We ran hybrid DFT (HSE06) on BaMgIn3 intermetallic in I-4m2, No. 119 and found that its calculated band gap is 0.00 eV.
We ran hybrid DFT (HSE06) on Pt2Ge2TeS in P21 (at 10 GPa) and found that its calculated band gap is 0.84 eV.
When BeMg3N2O in P4/mmm, No. 123 is calculated with hybrid DFT (HSE06), the calculated band gap is 2.35 eV.
We ran HSE06+D3 on the aluminum sulfide AlS in P63/mmc, No. 194 and found that its calculated band gap is 2.47 eV.
When TiSiC2 in P-4m2, No. 115 is calculated with hybrid DFT (HSE06), the calculated band gap is 1.06 eV.
When In3P2Sb in I-4m2, No. 119 is calculated with B3LYP, the calculated band gap is 0.83 eV.
We ran HSEsol on SrCaGa intermetallic in P4/nmm, No. 129 and found that its calculated band gap is 0.00 eV.
When the hafnium antimonide HfSb2 in P4/nmm, No. 129 (shear strain of +2.25% between the [110] and [001] directions) is calculated with DFT (r2SCAN), the calculated band gap is 0.00 eV.
We ran hybrid DFT (HSE06) on the beryllium cadmium zinc sulfide Be2CdZn2S5 in R3m, No. 160 ((11-20) in-plane biaxial strain of +3%) and found that its calculated band gap is 2.80 eV.
We ran ωB97X on K4IBrCl2F4 in Amm2 (-3% biaxial strain in the (001) plane) and found that its calculated band gap is 8.26 eV.
We ran HSE06+D3(BJ) on In2Y2Se5S in Cm, No. 8 and found that its calculated band gap is 1.38 eV.
When Ca2RhCuGa intermetallic in Imm2, No. 44 is calculated with HISS, the calculated band gap is 0.00 eV.
When the chromium tungsten antimonide CrWSb4 in I422, No. 97 is calculated with DFT-LDA, the calculated band gap is 0.00 eV.
We ran hybrid DFT (HSE06) on MgLa2Y intermetallic in I-4m2, No. 119 and found that its calculated band gap is 0.00 eV.
We ran OFR2 on NbRhCo4 in F-43m and found that its calculated band gap is 0.00 eV.
When Sr2CN2I2 in C2/m, No. 12 is calculated with PBE0, the calculated band gap is 5.76 eV.
When InAl5As3Sb3 in P3m1 (-1.5% biaxial strain in the (11-20) plane, other dimensions held) is calculated with sX-LDA, the calculated band gap is 0.71 eV.
When Cd2HgSSe2 in P3m1, No. 156 is calculated with DFT (r2SCAN), the calculated band gap is 0.00 eV.
We ran r2SCANh+SOC on Mg5TeSe4 in Immm and found that its calculated band gap is 1.94 eV.
When AuInS2 in Pmn21 (on the lattice of AgInS2) is calculated with DFT-LDA, the calculated band gap is 0.00 eV.
We ran DD-PBE0 on HgPbBr2I2 in C2/m, No. 12 and found that its calculated band gap is 2.26 eV.
We ran HISS+SOC on Cu3Ni3Sn2 intermetallic in Fmmm, No. 69 ((100) in-plane biaxial strain of -3%) and found that its calculated band gap is 0.00 eV.
We ran HSE12 on the niobium cobalt nickel silicide NbCoNiSi2 in I-4m2, No. 119 and found that its calculated band gap is 0.00 eV.
When AgPdSn2 intermetallic in P4/mmm, No. 123 is calculated with hybrid DFT (HSE06), the calculated band gap is 0.00 eV.
When the potassium calcium bismuth iodide KCaBiI6 in P312, No. 149 ((0001) in-plane biaxial strain of +0.8%) is calculated with DFT (r2SCAN), the calculated band gap is 3.20 eV.
When B3P2Bi in P3m1, No. 156 (constrained to the B3P2Sb lattice) is calculated with HSEsol, the calculated band gap is 0.00 eV.
When BaInBi intermetallic in P3m1, No. 156 is calculated with hybrid DFT (HSE06), the calculated band gap is 0.64 eV.
We ran hybrid DFT (HSE06) on the silver indium tin sulfide AgInSnS4 in I-4, No. 82 and found that its calculated band gap is 2.28 eV.
We ran hybrid DFT (HSE06) on Al3GaBP5 in R3m, No. 160 and found that its calculated band gap is 1.66 eV.
We ran DFT-LDA on Rh2BaGeAs in Fmm2, No. 42 and found that its calculated band gap is 0.00 eV.
We ran SCAN on the magnesium yttrium nitride MgY3N in Pm-3m, No. 221 (under biaxial strain of +3% in the (001) plane, other dimensions fixed) and found that its calculated band gap is 0.00 eV.
We ran hybrid DFT (HSE06) on the barium lanthanum rhodium germanide BaLaRh2Ge2 in P4mm, No. 99 (remark: doubtful: it relaxed to a cell whose proportions differ from the given one's by over 8%) and found that its calculated band gap is 0.00 eV.